{"formula": "orthorhombic HfNb2Zr3GeSi2", "sg": "Amm2, No. 38", "xc": "PBEsol", "remark": "doubtful: the cell and its end members may not have kept one structure", "energy of mixing from Hf3Zr3GeSi2 and Nb3Zr3GeSi2 in the P-62m structure [meV/atom]": -9.170}